Q: What does r2SCAN+rVV10 give for cubic BP(110) on top of cubic SnTe(110)?
A: The work of interfacial separation is 1.44 J/m2, the shortest interatomic distance across the interface is 2.31 Å and the dipole potential step across the interface is 1.04 eV.

Task: estimate the r2SCAN+rVV10 result for bixbyite Lu₂O₃(110) on top of rhombohedral BaSnF₆(01-12).
Answer: work of interfacial separation 1.71 J/m2, shortest interatomic distance across the interface 2.00 Å and dipole potential step across the interface -1.70 eV

Task: estimate the r2SCAN+rVV10 result for P6/mmm LaCu2(0001) on Im-3m W(110).
Answer: work of interfacial separation 3.98 J/m2, shortest interatomic distance across the interface 2.52 Å and interfacial contact potential -0.64 eV

Q: What does r2SCAN+rVV10 give for rhombohedral BaTiO₃(11-20) on top of orthorhombic La₂TiO₅(001)?
A: The work of interfacial separation is 1.59 J/m2, the shortest interatomic distance across the interface is 1.92 Å and the dipole potential step across the interface is 1.52 eV.

Q: What does r2SCAN+rVV10 give for pyrite-type PdAs₂(100) on top of tetragonal FeGa₃(001) (remark: this method failed a lab check: work of separation)?
A: The work of interfacial separation is 1.88 J/m2.

Q: What does r2SCAN+rVV10 give for P6222 NbGe2(0001) on Fm-3m NiSi2(111)?
A: The work of interfacial separation is 2.31 J/m2, the shortest interatomic distance across the interface is 2.39 Å and the interfacial contact potential is -0.32 eV.

Task: estimate the r2SCAN+rVV10 result for orthorhombic Y₄C₅(110) on top of tetragonal ZrSiS(001).
Answer: work of interfacial separation 1.34 J/m2, shortest interatomic distance across the interface 2.71 Å and interfacial contact potential -1.17 eV

Q: What does r2SCAN+rVV10 give for monoclinic SrNb₂O₆(101) on top of orthorhombic GeS(100)?
A: The work of interfacial separation is 0.37 J/m2, the shortest interatomic distance across the interface is 1.97 Å and the dipole potential step across the interface is 0.61 eV.

Task: estimate the r2SCAN+rVV10 result for cubic YMg(111) on top of monoclinic MoO₂(010).
Answer: work of interfacial separation 4.11 J/m2, shortest interatomic distance across the interface 2.07 Å and interfacial contact potential -3.22 eV

Q: What does r2SCAN+rVV10 give for cubic NaF(100) on top of α-GaF₃(01-12)?
A: The work of interfacial separation is 0.19 J/m2, the shortest interatomic distance across the interface is 2.48 Å and the dipole potential step across the interface is -0.03 eV.

Q: What does r2SCAN+rVV10 give for hexagonal Zr₃Al₃C₅(0001) on top of rhombohedral CrCl₃(0001) (remark: this method failed a lab check: work of separation)?
A: The work of interfacial separation is 1.53 J/m2.

Q: What does r2SCAN+rVV10 give for tetragonal LaOCl(001) on top of cubic BaS(100)?
A: The work of interfacial separation is 0.25 J/m2, the shortest interatomic distance across the interface is 3.26 Å and the dipole potential step across the interface is 0.14 eV.

Task: estimate the r2SCAN+rVV10 result for monoclinic ZrSe₃(001) on top of cubic SrSe(100).
Answer: work of interfacial separation 0.34 J/m2, shortest interatomic distance across the interface 3.38 Å and dipole potential step across the interface 0.29 eV

Task: estimate the r2SCAN+rVV10 result for Ag(111) on CdF2(111) (fluorite structure) (remark: this method failed a lab check: a work of adhesion's change between two substrates).
Answer: work of separation (WoS) 0.72 J/m2, work of adhesion (capped at twice the metal surface energy) 0.72 J/m2 and angle of contact 115 °

Q: What does r2SCAN+rVV10 give for Cu(111)/C40-structured VSi₂(11−21)?
A: The work of separation (WoS) is 3.31 J/m2, the work of adhesion (capped at twice the metal surface energy) is 3.31 J/m2, the angle of contact is 38 ° and the equilibrium interface separation deq is 1.81 Å.

Task: estimate the r2SCAN+rVV10 result for rhombohedral GeTe(11-20) on top of rhombohedral BaGeF₆(01-12).
Answer: work of interfacial separation 0.26 J/m2, shortest interatomic distance across the interface 2.33 Å and dipole potential step across the interface -0.01 eV

Task: estimate the r2SCAN+rVV10 result for hexagonal TaSi₂(10-10) on top of orthorhombic KAs(001) (remark: this method failed a lab check: work of separation).
Answer: work of interfacial separation 1.22 J/m2

Q: What does r2SCAN+rVV10 give for trigonal Ge₂Sb₂Te₅(0001) on top of tetragonal GeO₂(100)?
A: The work of interfacial separation is 0.25 J/m2, the shortest interatomic distance across the interface is 3.25 Å and the dipole potential step across the interface is -0.85 eV.

Task: estimate the r2SCAN+rVV10 result for hexagonal Pr(0001) on top of orthorhombic Ba₃P₄(010) (remark: this method failed a lab check: work of separation).
Answer: work of interfacial separation 1.44 J/m2

Q: What does r2SCAN+rVV10 give for tetragonal BaNb₇O₉(001) on top of cubic VN(100)?
A: The work of interfacial separation is 2.04 J/m2, the shortest interatomic distance across the interface is 2.18 Å and the interfacial contact potential is -1.03 eV.

Task: estimate the r2SCAN+rVV10 result for cubic SrSe(100) on top of orthorhombic Zn₂SnO₄(001) [spinel (100)].
Answer: work of interfacial separation 1.17 J/m2, shortest interatomic distance across the interface 2.39 Å and dipole potential step across the interface -0.03 eV

Task: estimate the r2SCAN+rVV10 result for Au(111)/ζ-Fe2N-structured Mo₂C(110).
Answer: work of separation (WoS) 3.11 J/m2, work of adhesion (capped at twice the metal surface energy) 2.45 J/m2, angle of contact 0 ° and equilibrium interface separation deq 1.98 Å

Q: What does r2SCAN+rVV10 give for orthorhombic Pt₃Ge₂(001) on top of monoclinic ScTaO₄(11-1) (remark: this method failed a lab check: work of separation)?
A: The work of interfacial separation is 0.69 J/m2.

Task: estimate the r2SCAN+rVV10 result for tetragonal InGaAs₂(100) [zincblende (110)] on top of cubic InP(110).
Answer: work of separation (WoS) 1.64 J/m2, shortest interatomic distance across the interface 2.37 Å and potential energy step across the interfacial dipole layer 0.09 eV